Simulation summary

We ran PBEsol on the band of the O-H stretch of weakly hydrogen-bonded OH bonded to Si (one mode per cell) at the reacting site after the step O-HfI3* + H → O-HfI2* + HI (earlier: HfI4 binds at O-H and loses I as HI) on α-cristobalite SiO2(101) surface with 4.9 single silanol groups per nm² (1.6 nm² per periodic cell) (remark: such values missed their lab check in r2SCAN+rVV10; the product may have lower forms) and found that its ν̃_harm is 3365 cm-1.